Simulation summary

single Mg_Si defect 0.6 Å beneath the Si-terminated (111) surface of C54-TiSi2, unit cell with a < b < c, Mg leaves the site during geometry optimization by RPBE on rescaled rev-vdW-DF2 geometries (remark: the same calculation in rev-vdW-DF2 missed its lab check on pure metals; the clean surface is partly reconstructed) => substitutional formation energy E_form (Mg supplied by solid magnesium, Si removed to solid silicon) 0.74 eV, energy of segregation from the corresponding site 4.4 Å deep to this site (negative if favorable) -0.62 eV
N in place of one Ni atom 1.6 Å below the Ni/Si-terminated NiSi(010) surface, axes b < a < c, N relaxes off the site by RPBE on rescaled rev-vdW-DF2 geometries (remark: the same calculation in rev-vdW-DF2 missed its lab check on pure metals) => substitution energy of N for Ni (N referenced to gas-phase NH3 minus 3/2 H2, Ni to ferromagnetic bulk Ni) 1.45 eV, energy of segregation from the corresponding site 5.0 Å deep to this site (negative if favorable) -1.78 eV